Simulation summary

Calculations on Pd4SrSi4 in No. 87 with r2SCAN yield a density of 6.48 g/cm³, an energy above competing phases of 14 meV/atom, a cohesive energy of 4.75 eV/atom and a states at Fermi level of 0.14 per eV per atom.
With r2SCAN, we obtain for Ag3Na5S4 in No. 49 a density of 3.50 g/cm³, an energy above competing phases of 27 meV/atom and a cohesive energy of 3.01 eV/atom.
With r2SCAN, we obtain for MgSc2N in No. 194 a largest atomic moment of 0.19 μB, a magnetisation of 0.00 T, a size of the spin polarisation at Fermi level of 0.00 % and a lead of parallel spins over the best other order of -5 meV per magnetic atom.
With r2SCAN, we obtain for In3RhNi5Ge3 in No. 25 a density of 8.27 g/cm³, an energy above competing phases of 119 meV/atom, a cohesive energy of 4.14 eV/atom and a states at Fermi level of 0.45 per eV per atom.
With r2SCAN, we obtain for SnHgCu2TeSe3 in No. 8 a formation energy of -0.29 eV per atom.
Calculations on chalcopyrite GaAlAs2 in I-42d with r²SCAN+rVV10 yield a shear modulus of 46 GPa and a Young's modulus of 115 GPa.
Calculations on Co6Al19 in C2/m with revTPSS yield a magnetic moment of 0.00 μB per atom.
Calculations on the (01-12) surface of Cu4ZnAl5 in P-3m1 with r2SCAN yield a surface energy of 1.22 J/m².
Calculations on the (001) L10 PtNi surface with r2SCAN yield a surface energy of 2.37 J/m².
Calculations on Zn3Te2Se in Cc with r²SCAN+rVV10 yield a shear modulus of 27 GPa and a Young's modulus of 69 GPa.
Calculations on Mg4Hg11CoS16 in I-42m with r²SCAN+rVV10 yield a volume of 24.2 Å³ per atom.
With PBEsol, we obtain for HfGeTe in No. 129 a shear modulus of 68 GPa and a Young's modulus of 167 GPa.
With band alignment in G0W0 (on r²SCAN's bands), we obtain for the (010) ZrPbO4 surface in No. 13 an ionisation energy by G0W0 of 8.19 eV and an electron affinity by G0W0 at the most stable face of 4.80 eV.
Calculations on ordered Ge0.0625Si0.9375 in No. 1 with HSE06 with spin-orbit coupling where it matters, averaged at 300 K, over all directions yield a mean hole mass in HSE06 of 0.36 mₑ.
With LDA, we obtain for MnW5B18 in No. 156 a density of 9.29 g/cm³, an energy above competing phases of 65 meV/atom and a states at Fermi level of 0.20 per eV per atom.
Calculations on Hf5YN4 in No. 12 with r2SCAN yield a density of 11.87 g/cm³, an energy above competing phases of 106 meV/atom, a cohesive energy of 7.01 eV/atom and a states at Fermi level of 0.34 per eV per atom.
With r²SCAN+rVV10, we obtain for the (010) surface of beta-GaO(OH) in Pmn21 a semilocal electron affinity of 1.44 eV and a semilocal ionisation energy of 5.60 eV.
Calculations on Zn2IrCa in No. 62 with r2SCAN yield a formation energy of -0.42 eV per atom.
With r2SCAN, we obtain for the (10-10) Fe3MnTa2 surface in No. 194 a surface energy of 2.95 J/m².
With r2SCAN, we obtain for OsNi in No. 123 a magnetic moment of 0.00 μB per atom.
Calculations on In2CuSe4 in No. 227 with r²SCAN+rVV10 yield a computed band gap of 0.00 eV.
Calculations on Mo6Ta in No. 139 with r2SCAN yield a bulk modulus of 266 GPa.
With r2SCAN, we obtain for Mg5Sc7 in No. 8 a formation energy of 0.00 eV per atom.
With r²SCAN+rVV10, we obtain for the (100) Zn2Rh3Ti surface in No. 65 a work function of 4.75 eV.
With r²SCAN+U, we obtain for the (010) V2ZrO6 surface in No. 8 (remark: perhaps lowered by a distortion) a surface energy of 0.92 J/m².
Calculations on RuAg2Br6 in No. 148 with r²SCAN+rVV10 yield a magnetic moment of 0.22 μB per atom.
Calculations on Al2CS in No. 122 with QSGW with the vertex yield a band gap by QSGW with the vertex of 3.18 eV and a least direct gap by QSGW with the vertex of 3.18 eV.
Calculations on interstitial H in Bi3VO7 in P-1 with the study of a defect in HSE06 (with r²SCAN's lattice and size correction) yield a defect's acceptor level by HSE06, above the valence-band top of 3.18 eV, a defect's deepest level by HSE06, from the nearer band edge of 1.25 eV, an interstitial hydrogen's donor level below the conduction-band bottom, by HSE06 of 1.25 eV and a formation energy of interstitial H⁺ at the valence-band top, from H2 gas, by HSE06 of -1.87 eV.
With r²SCAN+rVV10, we obtain for AlSbI6 in No. 11 a magnetic moment of 0.00 μB per atom.
Calculations on NaAg7Hf4(PO4)8 in P1 with r²SCANh yield a formation energy of -2.36 eV per atom.
Calculations on ThB6 in Pm-3m with r2SCAN yield a bulk modulus of 204 GPa.
Calculations on HfTe in No. 166 with r²SCAN+rVV10 yield a volume of 28.1 Å³ per atom.